DFT results

formula & system & theory & remark & result \\
\hline
unmodified TiN (100) surface & ordered monolayer of the carboxylic acid C8H8O2 (R-COOH → RCOO* + ½ H2, R = benzyl), surface density 3.2 molecules per nm², 2 in each cell & optB88-vdW on rev-vdW-DF2 geometries & not checked against measurements & reaction energy per molecule relative to the uncoated surface and gas-phase molecules (negative = favorable) -3.00 eV \\
unmodified GaN (10$\bar{1}$0) surface & ordered monolayer of the sulfonic acid C6H6O3S (R-SO3H → RSO3* + H*, R = phenyl, H* on a surface anion), surface density 2.43 molecules per nm², 2 in each cell & BEEF-vdW on rev-vdW-DF2 geometries & not checked against measurements & reaction energy per molecule relative to the uncoated surface and gas-phase molecules (negative = favorable) -3.68 eV \\
bare RuAl(110) & ordered monolayer of the phosphonic acid C10H6F17O3P (R-PO(OH)2 → RPO3H* + ½ H2, R = 1H,1H,2H,2H-perfluorodecyl), 3.19 molecules per nm², 2 per cell & optB88-vdW on rev-vdW-DF2 geometries & not checked against measurements; r2SCAN+rVV10's magnetism here may be an artefact & reaction energy per molecule relative to the uncoated surface and gas-phase molecules (negative = favorable) -3.14 eV \\
bare Cu(100) & ordered monolayer of the sulfonic acid C10H5F17O3S (R-SO3H → RSO3* + ½ H2, R = 1H,1H,2H,2H-perfluorodecyl), 3.16 molecules per nm², 1 per cell & optB88-vdW on rev-vdW-DF2 geometries & not checked against measurements & reaction energy per molecule relative to the uncoated surface and gas-phase molecules (negative = favorable) -2.60 eV \\
bare Au(111) & ordered monolayer of the alkyne C6H10 (R-C≡CH → RCC* + ½ H2, R = butyl), 4.58 molecules per nm², 1 per cell & r2SCAN+rVV10 on rev-vdW-DF2 geometries & not checked against measurements; without the herringbone reconstruction & reaction energy per molecule relative to the uncoated surface and gas-phase molecules (negative = favorable) -0.14 eV; WF of the uncoated surface 5.25 eV \\
clean molybdenum (110) surface & ordered monolayer of the carboxylic acid C7H5F9O2 (R-COOH → RCOO* + ½ H2, R = 1H,1H,2H,2H-perfluorohexyl), surface density 2.86 molecules per nm², 1 in each cell & rev-vdW-DF2 & not checked against measurements; a carboxylate has bent over, and binds through its carbon too & reaction energy per molecule relative to the uncoated surface and gas-phase molecules (negative = favorable) -2.70 eV; SAM formation energy per area vs the unfunctionalized surface and gas-phase precursor (favorable when negative) -7.7 eV/nm² \\
clean tungsten (110) surface & ordered monolayer of the amine C6H7N (R-NH2 → RNH2*, R = phenyl), surface density 3.54 molecules per nm², 1 in each cell & BEEF-vdW on rev-vdW-DF2 geometries & not checked against measurements; a ring has leant over, and binds through its carbons & reaction energy per molecule relative to the uncoated surface and gas-phase molecules (negative = favorable) -0.63 eV \\
clean platinum (111) surface & ordered monolayer of the phosphonic acid C12H24F3O3P (R-PO(OH)2 → RPO3H* + ½ H2, R = 12,12,12-trifluorododecyl), surface density 4.28 molecules per nm², 2 in each cell & rev-vdW-DF2 & not checked against measurements & reaction energy per molecule relative to the uncoated surface and gas-phase molecules (negative = favorable) -1.76 eV; SAM formation energy per area vs the unfunctionalized surface and gas-phase precursor (favorable when negative) -7.6 eV/nm²; WF of the uncoated surface 5.99 eV \\